SnSi4C5 in Cm, +1% uniaxial strain along [010], other dimensions held by GGA-PBEsol => mean electron mass 0.30 electron masses
thallium tetrafluoroaluminate (TlAlF4) in I4/mcm, #140, under biaxial strain of +1.5% in the (110) plane by GGA-PBEsol => mean electron mass 0.54 electron masses
Zn6Te5S in P31m by DFT-LDA => mean electron mass 0.11 electron masses
AlIn4P5 in R3m, #160 by rev-vdW-DF2 => mean electron mass 0.06 electron masses
sulvanite-type copper tantalum selenide in P-43m, #215, uniaxial ε_[111] = +2.4%, ε_⊥ = 0 by optB88-vdW => mean electron mass 1.11 electron masses
Cd3MgSe4 in Amm2, #38, uniaxial [100] strain of +1.5% by GGA-PBE => mean electron mass 0.09 electron masses
3R-molybdenum diselenide, under biaxial strain of -1.5% in the (0001) plane by PBE+D3(BJ) => mean electron mass 0.49 electron masses [measured: MoSe2 (P63/mmc): electron mass 0.8 m_e (monolayer)]
Hf2OS3 in P2_1, #4, under biaxial strain of +1.2% in the (001) plane by GGA-PBE => mean electron mass 0.91 electron masses
33R-silicon carbide by GGA-PBEsol => mean electron mass 0.48 electron masses [measured: SiC (α, P63mc): electron mass 0.6 m_e (averaged effective mass)]
Mg4O5Zn in I4/mmm, #139 by DFT-LDA => mean electron mass 0.34 electron masses
cubic lead titanate by r2SCAN meta-GGA (remark: doubtful) => mean electron mass 0.72 electron masses
BGaN2 in Pmm2, #25, using the AlBN2 cell parameters by rev-vdW-DF2 => mean electron mass 0.49 electron masses
IInLiP in R3m, #160 by PBE+D3(BJ) => mean electron mass 0.38 electron masses
W3MoSe4Te4 in Pmm2, -1% uniaxial strain along [001] by rev-vdW-DF2 => mean electron mass 0.58 electron masses
CdHg2Zn2S5 in Imm2, -0.75% biaxial strain in the (010) plane by PBE+D3(BJ) => mean electron mass 0.09 electron masses
MoS6W2 in P3m1, #156 by r2SCAN meta-GGA => mean electron mass 0.65 electron masses